First-principles data

At the r²SCAN+rVV10 level, a two-dimensional (2D) nanosheet of rhombohedral Tl2ZrBr6 (thallium zirconium bromide) (space group R-3) (3 layers) shows a cleavage energy of 0.27 J/m2.
At the DFT (r2SCAN) level, rhombohedral intermetallic MgPd4Sn2(0001) surface (space group R-3m) (7.2 Å film) shows a density of states within about 0.2 eV of the Fermi level of 0.426 states/eV per atom.
At the vdW-DF2 level, trigonal CoAl6Si2 (cobalt aluminum silicide) (space group P31m) shows a density of states within about 0.4 eV of the Fermi level of 0.248 states/eV per atom.
According to hybrid DFT (HSE06), a (110) thin film of intermetallic RuPtNi2Al2 (about 8 Å thick, with Ge for the outermost Al) has a theoretical band gap of 0.00 eV.
At the hybrid DFT (HSE06) level, the neutral point defect As_P (site 1 of 2) in monoclinic Ga4PAs3 (space group Cm) (32-atom cell, from the pure elements) (remark: doubtful: it includes the strain energy of another functional's geometry) shows a defect formation energy of 0.10 eV.
At the DFT (PBEsol) level, rhombohedral Y3In3ZrTe8 (yttrium indium zirconium telluride) (space group R-3m) shows an energy of formation of -0.93 eV/atom.
At the HSE06+D3 level, a two-dimensional (2D) nanosheet of monoclinic Zr4S7Se (space group Cm) (3 layers) shows a theoretical smallest direct gap of 1.722 eV.
According to hybrid DFT (HSE06), the (010) surface plane of monoclinic MgCdSe2 (magnesium cadmium selenide) (space group Cm) (10.6 Å film) has an ionization energy of 6.54 eV.
At the DFT (r2SCAN) level, the (10-10) surface plane of trigonal In2AlN3 (indium aluminum nitride) (space group P-3m1) (5.4 Å film) shows a mean distance to the nearest neighbour of 2.061 Å, a distance between the film's outermost nuclei of 4.611 Å and a shortest distance between two atoms of 1.906 Å.
At the DFT (PBEsol) level, monoclinic BaPt2GeBi(010) surface (space group P2_1/m) (7.0 Å film) shows a work function of 3.59 eV.
At the DFT (r2SCAN) level, Mo substituting for Ge in alpha-GeTe (space group R3m) (1 in 16) shows a net spin moment of the cell of 4 μB and a largest spin moment on one atom of 2.992 μB.
At the MACE-MPA-0 (machine-learned potential) level, orthorhombic intermetallic MgPtPd4(010) surface (space group Cmmm) (5.8 Å film) shows a surface energy of 1.57 J/m2.
At the DFT (PBEsol) level, tetragonal Cs3NaLa2Ru2O12 (space group P-4m2) shows an energy of formation of -1.78 eV/atom.
At the r²SCAN+rVV10 level, cubic intermetallic NbNiCuAl(110) surface (space group F-43m) (8.5 Å film) shows a surface energy of 2.23 J/m2.
According to MACE-MPA-0 (machine-learned potential), the (100) surface of Mn4GaAl5 (space group C2/m) (17.7 Å film) has a surface energy of 1.71 J/m2.
At the PBEsol+DMFT level, tetragonal BaSrLa2Ti4O12 (space group I4/mmm) shows a theoretical band gap of 0.00 eV.
At the DFT (LDA) level, hexagonal Li2Ba2SbBi(11-20) surface (space group P-6m2) (7.4 Å film) shows an electron affinity of 3.42 eV.
According to hybrid DFT (HSE06), hexagonal intermetallic Nb4Co3 (space group P6/mmm) has a density of states within about 0.4 eV of the Fermi level of 0.617 states/eV per atom.
At the hybrid DFT (HSE06) level, rhombohedral intermetallic Mg2HfCu9 (space group R-3m) shows a density of states within about 0.4 eV of the Fermi level of 0.404 states/eV per atom.
According to optPBE-vdW, the point defect Cd_Al (7-fold site) in hexagonal LaAl3Ge2 (lanthanum aluminum germanide) (space group P6_3/mmc) (1 in 18) has a density of states within about 0.4 eV of the Fermi level of 0.453 states/eV per atom.
According to DFT (r2SCAN), orthorhombic RbBeCl3 (rubidium beryllium chloride) (space group Cmc2_1) has a mean electron mass of 0.46 m_e.
According to DFT (r2SCAN), the (010) surface of Y2BiSbO8 (space group Cmmm) (3.6 Å film) has an electron affinity of 5.19 eV.
At the DFT (r2SCAN) level, SrNiAs2 (space group C2/c) shows a density of states within about 0.4 eV of the Fermi level of 0.394 states/eV per atom.
According to hybrid DFT (HSE06), orthorhombic intermetallic V5Al (space group Cmmm) (remark: doubtful: it includes the strain energy of another functional's geometry) has an energy of formation of -0.17 eV/atom.